DFT results

At the DFT-PBEsol level, the Mo<sub>6</sub>Ti (100) surface (Fmmm) (7.8 Å thin film) shows an electronic DOS in a window of about ±0.2 eV centered on the Fermi energy of 0.992 states/eV per atom. At the LAK level, a neutral Pb-on-S antisite defect (Pb<sub>S</sub>) in ordered PbS<sub>0.5</sub>Te<sub>0.5</sub> (R-3m) (32 atoms per supercell, pure elements as reference) (remark: doubtful: it includes the strain energy of another functional's geometry) shows a defect formation enthalpy ΔH<sub>f</sub> of 3.8 eV. At the DFT-PBEsol level, gallium vanadate (C2/m) shows a minimum optical phonon frequency ω<sub>min</sub> at the Γ point (imaginary modes negative) of 86.46 1/cm. At the HSEsol level, a neutral Au vacancy (next to 3 Ba and 6 Mg) in Ba3Mg4Au4 (Immm) (33-atom cell) shows an electronic DOS in a window of about ±0.4 eV centered on the Fermi energy of 0.501 states/eV per atom. At the DFT-PBEsol level, Cr2ZnC (R-3m) (remark: without LO-TO splitting) shows a maximum zone-center phonon frequency (no LO-TO splitting) of 728 1/cm. At the DFT-HSE06 level, P substituting for B in Co2B (I4/mcm) (25% P) shows an electronic DOS in a window of about ±0.4 eV centered on the Fermi energy of 0.255 states/eV per atom, a spin polarisation in the vicinity of the Fermi level of -13.43 %, a cell spin magnetic moment of 12.65 μB and a largest local magnetic moment (spin contribution) of 1.725 μB. According to DFT-HSE06, the GeMg<sub>2</sub>PtSr (100) surface (I4mm) (4.4 Å thin film) (remark: doubtful: it includes the strain energy of another functional's geometry) has a γ<sub>surf</sub> of 0.9 J m-2. At the DFT (LDA) level, a neutral Zn vacancy in Ti3ZnO (Cmcm) (30-atom cell) shows an electronic DOS in a window of about ±0.4 eV centered on the Fermi energy of 0.816 states/eV per atom. At the N12 level, Hf2Pt2AlSb (I-42d) shows an electron band mass of 0.72 m_e. According to MACE-MPA-0+D3(BJ) (machine-learned potential), Ag<sub>3</sub>As<sub>2</sub>Ca<sub>3</sub>P (P-62m) has a V/N of 20 Å^3/atom. At the DFT-HSE06 level, the Cu<sub>2</sub>RuSc<sub>8</sub> (110) surface (C2/m) (13.4 Å thin film) (remark: doubtful: it includes the strain energy of another functional's geometry) shows a γ<sub>surf</sub> of 1.6 J m-2. At the SevenNet-l3i5 (machine-learned potential) level, AgHf<sub>2</sub>Nb (P4/mmm) (remark: doubtful: it relaxed to a cell whose proportions differ from the given one's by over 8%) shows a V/N of 20 Å^3/atom.